Cl4F2K2Ru (C2/m, No. 12), substitutional Rb impurity at the K site, 1 out of 8; HSE06; calculated HOMO-LUMO gap 2.227 eV; net spin magnetic moment per cell 8 μB; largest on-site spin moment 1.344 μB
FePt4Pd4 (110) surface (#139), 5.8 Å thick film; HSE06; calculated bandgap 0.0 eV
HfZn2Ga2 (Cmcm); r²SCAN+rVV10+SOC; N(E) within ~0.2 eV of E_F 0.300 states/eV per atom
Cd2SeTe (110) surface (#122), 8.9 Å thick film; HSEsol; calculated bandgap 2.1 eV
Mg5Al9 (#166), neutral Mg on the Al site (MgAl) (site 2 of 3), in the magnesium-rich limit, using a cell of 56 atoms; PET-OMat-S (machine-learned potential); E_form 0.0 eV
Y2CdSe4 (I41/amd), Bi substituting for Se, 1 in 16; PBEsol (remark: doubtful); net spin magnetic moment per cell 0.137 μB; largest on-site spin moment 0.040 μB
ZrMnGa5 (#123), Al-on-Ga substitution (AlGa) (12-fold site), 1 out of 20; HSEsol; N(E) within ~0.4 eV of E_F 0.313 states/eV per atom; spin polarisation near the Fermi level -8.61 %; net spin magnetic moment per cell 10.45 μB; largest on-site spin moment 3.062 μB
Sr2LaTe3, (11-20) film, slab thickness ca. 9 Å, Miller indices {110} in the underlying cubic lattice, Pb substitution at the outermost Sr positions; r2SCAN; IP 3.8 eV
CoI2O6 (#4), S-on-O substitution (SO) (site 1 of 6), 1 out of 24; r2SCAN; unit-cell parameter a 5.582 Å; b-axis lattice constant 5.221 Å; c 9.463 Å; avg. dopant–NN distance (2 neighbors) 2.338 Å; per-atom volume change ΔV/V_0 4.121 %
Mn2Co (#141); PBEsol (remark: not the ground state; doubtful); N(E) within ~0.4 eV of E_F 1.208 states/eV per atom; spin polarisation near the Fermi level 14.36 %; Voigt–Reuss–Hill shear modulus 145.0 GPa; VRH Young's modulus 349.7 GPa; C11 318.4 GPa; C12 152.2 GPa
Ta3W5 (110) surface (#123), 9.0 Å thick film; r2SCAN; calculated bandgap 0.0 eV
Cu2SnCl6, sheet; r2SCAN; IP 6.0 eV
ZrTi3O8 (P-4m2); HSE06; calculated max. energy gap near E_F 3.596 eV; calculated HOMO-LUMO gap 3.596 eV
B2 CoGa (Pm-3m), Ni substituting for Ga, 1 in 16; HSE06; N(E) within ~0.4 eV of E_F 0.263 states/eV per atom
AgCrTe2 (11-20) surface (#166), 7.9 Å thick film; MGGAC; electron affinity 5.2 eV
MoOI2Cl2 (#1); PET-MAD-S 1.6 (machine-learned potential) (remark: doubtful: it includes the strain energy of another functional's geometry); energy of mixing ΔE_mix (reference states: MoOCl4 and MoOI4, both in space group I4) -6.806 meV atom⁻¹